Simulation summary

## HfC [Fm-3m], Ga migration by the vacancy mechanism, on C's site, paired with a vacancy of C, rich limits set by the pure elements or spontaneous vacancies, ignoring other compounds
RPBE on r2SCAN geometries results
remark: the same calculation in r2SCAN missed its lab check; diffusion in real samples may be far faster
activation energy of diffusion with equilibrium vacancies (Hf-rich): 2.96 eV
activation energy of diffusion with equilibrium vacancies (C-rich): 4.08 eV

## Ta2C [#164], K diffusion by exchange with a vacancy, substitutional on the Ta site, paired with a Ta vacancy, chemical potentials limited by the elemental phases or spontaneous vacancy formation, competing compounds neglected
optB86b-vdW on r2SCAN geometries results
remark: the same calculation in r2SCAN missed its lab check; diffusion in real samples may be far faster
activation energy of diffusion with equilibrium vacancies (Ta-rich): 7.44 eV
activation energy of diffusion with equilibrium vacancies (C-rich): 6.44 eV

## AlSc [#221], Ca diffusion by exchange with a vacancy, substitutional on the Sc site, paired with a Sc vacancy, chemical potentials limited by the elemental phases or spontaneous vacancy formation, competing compounds neglected
optB86b-vdW on r2SCAN geometries results
remark: the same calculation in r2SCAN missed its lab check; the whole cell distorts, so it may depend on the cell's size; an upper bound; diffusion in real samples may be far faster
activation energy of diffusion with equilibrium vacancies (Sc-rich): 2.73 eV
activation energy of diffusion with equilibrium vacancies (Al-rich): 1.78 eV

## RhAl [Pm-3m], Mn migration by the vacancy mechanism, on Rh's site, paired with a vacancy of Rh, rich limits set by the pure elements or spontaneous vacancies, ignoring other compounds
RPBE on r2SCAN geometries results
remark: the same calculation in r2SCAN missed its lab check; an upper bound; diffusion in real samples may be far faster
activation energy of diffusion with equilibrium vacancies (Rh-rich): 4.68 eV
activation energy of diffusion with equilibrium vacancies (Al-rich): 3.10 eV

## Ru2Al3 [I4/mmm], Ta migration by the vacancy mechanism, starting from Ta on Ru's site and a vacancy of Ru, whose lowest pair has Ta moved to Al's site, rich limits set by the pure elements or spontaneous vacancies, ignoring other compounds
r2SCAN results
remark: this method missed its lab check; an upper bound; diffusion in real samples may be far faster
activation energy of diffusion with equilibrium vacancies (Ru-rich): 5.78 eV
activation energy of diffusion with equilibrium vacancies (Al-rich): 3.87 eV

## Al3Nb [#139], Mo diffusion by exchange with a vacancy, Mo_Al + V_Al start, lowest-energy pair with Mo on the Nb site, rich limits from the elemental phases or spontaneous vacancy formation, competing phases ignored
PBEsol on r2SCAN geometries results
remark: the same calculation in r2SCAN missed its lab check; an upper bound; diffusion in real samples may be far faster
activation energy of diffusion with equilibrium vacancies (Nb-rich): 2.37 eV
activation energy of diffusion with equilibrium vacancies (Al-rich): 2.93 eV

## Ru [#194], Ir diffusion by exchange with a vacancy, substituting for Ru, as a complex with a vacant Ru site
r2SCAN results
remark: this method missed its lab check on differences between solutes
activation energy of diffusion with equilibrium vacancies: 5.27 eV
activation energy of diffusion at a fixed vacancy concentration: 2.45 eV

## V2N [#162], Bi diffusion by exchange with a vacancy, substitutional on the V site, paired with a V vacancy, chemical potentials limited by the elemental phases or spontaneous vacancy formation, competing compounds neglected
PBEsol on r2SCAN geometries results
remark: the same calculation in r2SCAN missed its lab check; diffusion in real samples may be far faster
activation energy of diffusion with equilibrium vacancies (V-rich): 3.66 eV
activation energy of diffusion with equilibrium vacancies (N-rich): 1.98 eV

## Ti2AlN [P63/mmc], Fe migration by the vacancy mechanism, on Al's site, paired with a vacancy of Al
optB86b-vdW on r2SCAN geometries results
remark: the same calculation in r2SCAN missed its lab check; diffusion in real samples may be far faster
activation energy of diffusion with equilibrium vacancies (against bulk Al): 3.95 eV

## HfN [#225], Be diffusion by exchange with a vacancy, substitutional on the Hf site, paired with a Hf vacancy, chemical potentials limited by the elemental phases or spontaneous vacancy formation, competing compounds neglected
r2SCAN results
remark: this method missed its lab check; diffusion in real samples may be far faster
activation energy of diffusion with equilibrium vacancies (Hf-rich): 4.09 eV
activation energy of diffusion with equilibrium vacancies (N-rich): 3.20 eV

## Mo3Si [#223], Na diffusion by exchange with a vacancy, substitutional on the Mo site, paired with a Mo vacancy, chemical potentials limited by the elemental phases or spontaneous vacancy formation, competing compounds neglected
optB86b-vdW on r2SCAN geometries results
remark: the same calculation in r2SCAN missed its lab check; diffusion in real samples may be far faster
activation energy of diffusion with equilibrium vacancies (Mo-rich): 4.53 eV
activation energy of diffusion with equilibrium vacancies (Si-rich): 4.13 eV

## V2AlC [P63/mmc], Cr migration by the vacancy mechanism, on Al's site, paired with a vacancy of Al
optB86b-vdW on r2SCAN geometries results
remark: the same calculation in r2SCAN missed its lab check; diffusion in real samples may be far faster
activation energy of diffusion with equilibrium vacancies (against bulk Al): 3.91 eV

## NbN [#187], Fe diffusion by exchange with a vacancy, substitutional on the N site, paired with a N vacancy, chemical potentials limited by the elemental phases or spontaneous vacancy formation, competing compounds neglected
r2SCAN results
remark: this method missed its lab check; diffusion in real samples may be far faster
activation energy of diffusion with equilibrium vacancies (Nb-rich): 3.49 eV
activation energy of diffusion with equilibrium vacancies (N-rich): 6.15 eV

## AlOs [#221], Ca diffusion by exchange with a vacancy, substitutional on the Os site, paired with an Os vacancy, chemical potentials limited by the elemental phases or spontaneous vacancy formation, competing compounds neglected
RPBE on r2SCAN geometries results
remark: the same calculation in r2SCAN missed its lab check; an upper bound; diffusion in real samples may be far faster
activation energy of diffusion with equilibrium vacancies (Os-rich): 3.58 eV
activation energy of diffusion with equilibrium vacancies (Al-rich): 2.86 eV

## TiSi [#62], Rh diffusion by exchange with a vacancy, on the Si site, paired with a V_Si, axes b < c < a, rich limits from the pure elements or spontaneous vacancy formation, competing phases ignored
r2SCAN results
remark: this method missed its lab check; an upper bound; diffusion in real samples may be far faster
activation energy of diffusion with equilibrium vacancies (Ti-rich): 3.13 eV
activation energy of diffusion with equilibrium vacancies (Si-rich): 4.74 eV

## Ni3Si [#221], Os diffusion by exchange with a vacancy, substitutional on the Ni site, paired with a Ni vacancy, chemical potentials limited by the elemental phases or spontaneous vacancy formation, competing compounds neglected
PBEsol on r2SCAN geometries results
remark: the same calculation in r2SCAN missed its lab check; diffusion in real samples may be far faster
activation energy of diffusion with equilibrium vacancies (Ni-rich): 2.89 eV
activation energy of diffusion with equilibrium vacancies (Si-rich): 2.19 eV

## IrSi [Pnma], Cu migration by the vacancy mechanism, on Ir's site, paired with a vacancy of Ir, axes b < a < c, rich limits set by the pure elements or spontaneous vacancies, ignoring other compounds
optB86b-vdW on r2SCAN geometries results
remark: the same calculation in r2SCAN missed its lab check; an upper bound; diffusion in real samples may be far faster
activation energy of diffusion with equilibrium vacancies (Ir-rich): 4.47 eV
activation energy of diffusion with equilibrium vacancies (Si-rich): 3.18 eV

## Ti2CN [#141], Os diffusion by exchange with a vacancy, ordered alloy, substitutional on the Ti site, paired with a Ti vacancy
PBEsol on r2SCAN geometries results
remark: the same calculation in r2SCAN missed its lab check; diffusion in real samples may be far faster
activation energy of diffusion with equilibrium vacancies (against bulk Ti): 9.97 eV

## Ti [#194], Ni diffusion by exchange with a vacancy, substituting for Ti, as a complex with a vacant Ti site
PBEsol on r2SCAN geometries results
remark: the same calculation in r2SCAN missed its lab check on differences between solutes; a lower path may be missing
activation energy of diffusion with equilibrium vacancies: 2.95 eV
activation energy of diffusion at a fixed vacancy concentration: 0.73 eV

## W [#229], Ca diffusion by exchange with a vacancy, substituting for W, as a complex with a vacant W site
r2SCAN results
remark: this method missed its lab check on differences between solutes
activation energy of diffusion with equilibrium vacancies: 5.05 eV
activation energy of diffusion at a fixed vacancy concentration: 1.44 eV

## MoN [#62], Zr diffusion by exchange with a vacancy, on the Mo site, paired with a V_Mo, axes b < c < a, rich limits from the pure elements or spontaneous vacancy formation, competing phases ignored
PBEsol on r2SCAN geometries results
remark: the same calculation in r2SCAN missed its lab check; the perfect host can distort, which makes this less sure; a structure wasn't relaxed in its final electronic state; diffusion in real samples may be far faster
activation energy of diffusion with equilibrium vacancies (Mo-rich): 4.09 eV
activation energy of diffusion with equilibrium vacancies (N-rich): 3.02 eV

## TiSi2 [#63], Ca diffusion by exchange with a vacancy, Si-site substitution plus Si vacancy, a < c < b cell convention, element-rich limits at the elemental phases or spontaneous vacancy onset, ignoring other compounds
RPBE on r2SCAN geometries results
remark: the same calculation in r2SCAN missed its lab check; diffusion in real samples may be far faster
activation energy of diffusion with equilibrium vacancies (Ti-rich): 0.39 eV
activation energy of diffusion with equilibrium vacancies (Si-rich): 1.08 eV

## CuAl2 [I4/mcm], K migration by the vacancy mechanism, on Al's site, paired with a vacancy of Al, rich limits set by the pure elements or spontaneous vacancies, ignoring other compounds
optB86b-vdW on r2SCAN geometries results
remark: the same calculation in r2SCAN missed its lab check; diffusion in real samples may be far faster
activation energy of diffusion with equilibrium vacancies (Cu-rich): 1.64 eV
activation energy of diffusion with equilibrium vacancies (Al-rich): 1.88 eV

## AlNi [#221], Cr diffusion by exchange with a vacancy, substitutional on the Al site, paired with an Al vacancy, chemical potentials limited by the elemental phases or spontaneous vacancy formation, competing compounds neglected
r2SCAN results
remark: this method missed its lab check; diffusion in real samples may be far faster
activation energy of diffusion with equilibrium vacancies (Ni-rich): 3.21 eV
activation energy of diffusion with equilibrium vacancies (Al-rich): 4.27 eV

## WC [#187], La diffusion by exchange with a vacancy, substitutional on the W site, paired with a W vacancy, chemical potentials limited by the elemental phases or spontaneous vacancy formation, competing compounds neglected
RPBE on r2SCAN geometries results
remark: the same calculation in r2SCAN missed its lab check; may not be converged with the cell's size; diffusion in real samples may be far faster
activation energy of diffusion with equilibrium vacancies (W-rich): 8.48 eV
activation energy of diffusion with equilibrium vacancies (C-rich): 8.08 eV

## Ni2Si [Pnma], K migration by the vacancy mechanism, on Ni's site, paired with a vacancy of Ni, axes b < a < c, rich limits set by the pure elements or spontaneous vacancies, ignoring other compounds
optB86b-vdW on r2SCAN geometries results
remark: the same calculation in r2SCAN missed its lab check; an upper bound; diffusion in real samples may be far faster
activation energy of diffusion with equilibrium vacancies (Ni-rich): 2.18 eV
activation energy of diffusion with equilibrium vacancies (Si-rich): 1.37 eV

## RuSi [Pm-3m], Al migration by the vacancy mechanism, on Si's site, paired with a vacancy of Si, rich limits set by the pure elements or spontaneous vacancies, ignoring other compounds
r2SCAN results
remark: this method missed its lab check; diffusion in real samples may be far faster
activation energy of diffusion with equilibrium vacancies (Ru-rich): 2.81 eV
activation energy of diffusion with equilibrium vacancies (Si-rich): 3.08 eV

## TiRu [#221], Ca diffusion by exchange with a vacancy, substitutional on the Ti site, paired with a Ti vacancy, chemical potentials limited by the elemental phases or spontaneous vacancy formation, competing compounds neglected
PBEsol on r2SCAN geometries results
remark: the same calculation in r2SCAN missed its lab check; may not be converged with the cell's size; an upper bound; diffusion in real samples may be far faster
activation energy of diffusion with equilibrium vacancies (Ru-rich): 4.86 eV
activation energy of diffusion with equilibrium vacancies (Ti-rich): 6.37 eV

## Ti3SiC2 [#194], Au diffusion by exchange with a vacancy, substituting for Si, as a complex with a vacant Si site
PBEsol on r2SCAN geometries results
remark: the same calculation in r2SCAN missed its lab check; diffusion in real samples may be far faster
activation energy of diffusion with equilibrium vacancies (against bulk Si): 3.14 eV

## AlRu [#221], Cd diffusion by exchange with a vacancy, substitutional on the Ru site, paired with a Ru vacancy, chemical potentials limited by the elemental phases or spontaneous vacancy formation, competing compounds neglected
RPBE on r2SCAN geometries results
remark: the same calculation in r2SCAN missed its lab check; an upper bound; diffusion in real samples may be far faster
activation energy of diffusion with equilibrium vacancies (Ru-rich): 3.62 eV
activation energy of diffusion with equilibrium vacancies (Al-rich): 2.35 eV

## Os [#194], Mn diffusion by exchange with a vacancy, substituting for Os, as a complex with a vacant Os site
PBEsol on r2SCAN geometries results
remark: the same calculation in r2SCAN missed its lab check on differences between solutes
activation energy of diffusion with equilibrium vacancies: 6.52 eV
activation energy of diffusion at a fixed vacancy concentration: 3.04 eV

## NbSi2 [#180], Y diffusion by exchange with a vacancy, substitutional on the Nb site, paired with a Nb vacancy, chemical potentials limited by the elemental phases or spontaneous vacancy formation, competing compounds neglected
r2SCAN results
remark: this method missed its lab check; an upper bound; diffusion in real samples may be far faster
activation energy of diffusion with equilibrium vacancies (Nb-rich): 8.43 eV
activation energy of diffusion with equilibrium vacancies (Si-rich): 6.83 eV